Computed values

Q: What does HSE06 give for a complex of a carbon-on-silicon substitution and a vacant nitrogen site (C_Si–Va_N) in β-silicon nitride (charge -2, spin 1/2, on the N site with 3 Si at a mean 1.74 Å, about C1 symmetry, nucleus: N with 1 C at 1.47 Å and 2 Si at 1.74 to 1.76 Å, 1.47 Å from the atom with the most spin)?
A: The a_iso(¹⁴N) is -3.28 MHz, the b(¹⁴N) in A∥ = a + 2b is 2.89 MHz, the ¹⁴N quadrupole coupling constant e²qQ/h is -3.17 MHz, the asymmetry of the EFG tensor is 0.77, the Voronoi spin population of the atom is 0.058 electrons and the l = 0 projected spin population in the atom's PAW sphere is -0.001 electrons.